DFT results

Calculations on SnTiS4 [Imma] (ε_[010] = +1%, uniaxial) with LDA yield an elastic strain energy of 0.345 meV atom⁻¹ and a uniaxial stress (tension positive) of 0.538 GPa.
Calculations on CdMgSSe [P3m1] ((10-10) in-plane biaxial strain of -0.8%) with PBE yield an elastic strain energy of 0.756 meV atom⁻¹ and an average in-plane stress (tensile positive) of -0.575 GPa.
With PBEsol, we obtain for cubic BaZrO3 [Pm-3m] (+1% uniaxial strain along [111]) an elastic strain energy of 0.996 meV atom⁻¹ and a uniaxial stress (tension positive) of 2.178 GPa.
With PET-OMat-S (machine-learned potential), we obtain for MoW2NbSi8 [Cmmm] (biaxially strained by +3% in the (100) plane, cell otherwise fixed) an elastic strain energy of 38.86 meV atom⁻¹ and an average in-plane stress (tensile positive) of 13.74 GPa.
With PET-MAD-S 1.6 (machine-learned potential), we obtain for ZnGeN2 [P21/c] (ε_[100] = +2%, uniaxial) an elastic strain energy of 2.800 meV atom⁻¹ and a uniaxial stress (tension positive) of 3.795 GPa.
With SevenNet-0 (machine-learned potential), we obtain for CoAuSn8 [C222] (-3% uniaxial strain along [100]) an elastic strain energy of 2.231 meV atom⁻¹ and a uniaxial stress (tension positive) of -0.962 GPa.
Calculations on NiO [P42/mmc] (+2% [100] uniaxial strain, lateral dimensions fixed) with LDA yield an elastic strain energy of 3.676 meV atom⁻¹ and a uniaxial stress (tension positive) of 6.266 GPa.
With PET-OMat-S+D3(BJ) (machine-learned potential), we obtain for GaBNP [P-6m2] (+1% biaxial strain in the (0001) plane) an elastic strain energy of 5.300 meV atom⁻¹ and an average in-plane stress (tensile positive) of 5.212 GPa.
Calculations on MgCdZn2O4 [P3m1] (+1.5% biaxial strain in the (0001) plane) with r²SCAN yield an elastic strain energy of 3.051 meV atom⁻¹ and an average in-plane stress (tensile positive) of 2.548 GPa.
With EAM (force field), we obtain for Al2CuTa [I4/mmm] (shear strain of +1.12% between the [100] and [001] directions) (remark: doubtful: it relaxed to a cell whose proportions differ from the given one's by over 8%) an elastic strain energy of 0.212 meV atom⁻¹ and a τ_shear of 0.392 GPa.
Calculations on ordered GaTe0.5Se0.5 [R3m] ((0001) in-plane biaxial strain of -2.25%) with PBEsol+D3 yield an elastic strain energy of 8.620 meV atom⁻¹ and an average in-plane stress (tensile positive) of -2.357 GPa.
Calculations on Ti4N4SO [Cm] (shear strain of +1.5% between the [100] and [010] directions) with PBE yield an elastic strain energy of 0.247 meV atom⁻¹ and a τ_shear of 0.309 GPa.
With PBE, we obtain for WHfO4 [P21] (ε_[100] = +2.4%, uniaxial) an elastic strain energy of 4.742 meV atom⁻¹ and a uniaxial stress (tension positive) of 5.829 GPa.
Calculations on ordered Hf0.4Zr0.6O2 [R-3m] ((0001) in-plane biaxial strain of +1%) with SevenNet-l3i5 (machine-learned potential) yield an elastic strain energy of 1.883 meV atom⁻¹ and an average in-plane stress (tensile positive) of 2.669 GPa.
Calculations on CoIr2Ru2 [R3m] (ε_[0001] = +3%, uniaxial) with PET-OMat-S (machine-learned potential) yield an elastic strain energy of 17.94 meV atom⁻¹ and a uniaxial stress (tension positive) of 13.55 GPa.
Calculations on PbTi3 [P63/mmc] (biaxially strained by +3.6% in the (0001) plane, cell otherwise fixed) with EAM (force field) yield an elastic strain energy of 23.62 meV atom⁻¹ and an average in-plane stress (tensile positive) of 4.058 GPa.